First-principles data

When hexagonal ScZr3 (#194) is calculated with DFT (r2SCAN), the shear modulus is 47 GPa and the Young's modulus is 118 GPa. When Bi8Se3 (R-3m) is calculated with r2SCAN+D4, the shear modulus is 18 GPa and the Young's modulus is 46 GPa. When Zr3Ni6Al2 (Im-3m) is calculated with DFT (r2SCAN), the shear modulus is 82 GPa and the Young's modulus is 209 GPa. When rhombohedral SmAgO2 (#166) is calculated with DFT (r2SCAN), the shear modulus is 27 GPa and the Young's modulus is 75 GPa. When trigonal NiRhBi2 (#164) is calculated with DFT (r2SCAN), the shear modulus is 42 GPa and the Young's modulus is 112 GPa. We ran DFT (r2SCAN) on rhombohedral YTaN2 (#166) and found that its shear modulus is 151 GPa and its Young's modulus is 378 GPa. When orthorhombic La2HfO5 (#62) is calculated with DFT (r2SCAN), the shear modulus is 55 GPa and the Young's modulus is 143 GPa. We ran DFT (PBEsol) on orthorhombic BaRh3Ge2 (#74) and found that its shear modulus is 71 GPa and its Young's modulus is 181 GPa. When Y2ScIn (Cmcm) is calculated with DFT (r2SCAN), the shear modulus is 32 GPa and the Young's modulus is 80 GPa. We ran DFT (r2SCAN) on TiCu2P (I41/amd) and found that its shear modulus is 74 GPa and its Young's modulus is 194 GPa. We ran r2SCAN+U on Mg14HgFeSi8O32 (P-1) and found that its shear modulus is 76 GPa and its Young's modulus is 190 GPa. When NiAl15Sb12As4 (R3m) is calculated with r2SCAN+rVV10, the shear modulus is 26 GPa and the Young's modulus is 69 GPa. When orthorhombic YTa2N4 (#63) is calculated with DFT (r2SCAN), the shear modulus is 165 GPa and the Young's modulus is 410 GPa. When tetragonal KRh4Ge6 (#121) is calculated with DFT (r2SCAN), the shear modulus is 57 GPa and the Young's modulus is 149 GPa. When cubic VMo3 (#225) is calculated with DFT (PBEsol), the shear modulus is 112 GPa and the Young's modulus is 295 GPa. When monoclinic Sr2PdCu (#11) is calculated with r2SCAN+rVV10, the shear modulus is 20 GPa and the Young's modulus is 50 GPa.